DFT results

With HSE06, we obtain for an Au atom occupying an In lattice site (Au_In) in ZnInGaO4 [R3m, no. 160] (ordered host, defect in charge state 0) (remark: its small supercell probably lowers the symmetry) a d_Au–O (4 nearest O) of 2.04 Å, a spring constant along the Au–O axis for each of the 4 nearest O atoms of 11.0 eV/Å², a 5th shortest Au–O interatomic distance of 2.60 Å, a k_stretch(Au–O) for the 5th nearest O of 1.2 eV/Å², a 6th shortest Au–O interatomic distance of 2.63 Å and a k_stretch(Au–O) for the 6th nearest O of 0.9 eV/Å².